Calculated properties

r²SCAN+U+rVV10 gives the (20-1) surface of Cu6GaO8 [Immm] a surface energy per unit area of 1.03 J/m².

DFT-r2SCAN predicts that Li2Ni2Ga2Ge (lithium nickel gallium germanide) [R3m, #160] has a ρ of 6.43 g/cm³, a cohesive energy per atom of 3.49 eV atom⁻¹ and a total density of states (TDOS) at EF of 0.273 per eV per atom.

DFT-r2SCAN predicts that the (110) surface of LaCoGe3 [I4mm] (no spin) has a work function Φ of 3.89 eV.

DFT-r2SCAN predicts that Co8Ni13B6Sb2 [Fm-3m, #225] has a ρ of 8.92 g/cm³, an E_compound − E_competing phases of 52 meV per atom, a cohesive energy per atom of 5.00 eV atom⁻¹ and a total density of states (TDOS) at EF of 0.64 per eV per atom.

DFT-r2SCAN predicts that the (1 1 2) facet of AgBiF4 (silver bismuth fluoride) [I4_1/amd, #141] has a surface energy per unit area of 0.33 J/m².

r²SCANh predicts that Ga16Al15Si2As31 [R3m, #160] has a formation enthalpy of -0.53 eV atom⁻¹.

the study of a defect (r²SCAN+rVV10, against HSE06's band edges) predicts that a Si_{P} center in BPH [Cm, #8] has a defect formation energy E_f (EF at midgap, most favorable chemical potentials) of 0.29 eV.

r²SCAN+rVV10 gives the (011) surface of Rb2ZnCl4 [Pnma] a surface energy per unit area of 0.25 J/m².

DFT-r2SCAN gives CdTiO3 (cadmium titanium oxide) [R3c, #161] a bulk modulus B0 of 150 GPa. When CdTiO3 (perovskite, Pnma) is measured, the bulk modulus is 212 GPa (adiabatic aggregate value).

DFT-r2SCAN predicts that Ba2RuO6 (barium ruthenium oxide) [Fm-3m, #225] (remark: with most of the surface rearranged) has a ⟨γ⟩_Wulff of 0.29 J/m², a particle flatness (Wulff model) of 1, an elongation of the Wulff shape of 1, a Wadell sphericity of the Wulff polyhedron of 0.97 and a formation energy of a 5 nm nanoparticle of -1.772 eV atom⁻¹.

r²SCAN+rVV10 gives BeB12N2 [R-3m, #166] a volume of 7.2 Å³ per atom.

DFT-HSE06 predicts that Li4Ho3ScTe8 [R-3m] (remark: 4f levels left out) has a calculated smallest valence-to-conduction band separation at the same k-point of 1.37 eV and a calculated band-gap energy (incl. SOC) of 1.08 eV.